DFT results

Crystal & System & Theory & Remark & Reaction energy for separately adsorbed reactants and products [eV] \\
\hline
reaction RuO(tmm)* → RuO* + tmm* on Ru(10-15) & tmm: trimethylenemethane & RPBE//rev-vdW-DF2 & this method puts whole depositions too far uphill & -0.11 \\
MoO$_2$Br$_2$* + Si* → MoO$_2$Br* + SiBr* step on the (110) surface of Mo & - & r²SCAN+rVV10//rev-vdW-DF2 & this method puts whole depositions too far uphill & 0.85 \\